Simulation summary

r²SCAN predicts that Ba2Sr2Au3 (space group I213, cubic) has a calculated band gap of 0.00 eV.
HSE06 gives C7H13IO5 (space group C2, monoclinic) a calculated band gap of 4.90 eV.
HSE06 gives TlV2O4(IO3)3 (space group Ima2) a calculated band gap of 2.76 eV.
r²SCAN+U gives Ti2O3F (space group Pnnm, orthorhombic) a calculated band gap of 0.58 eV.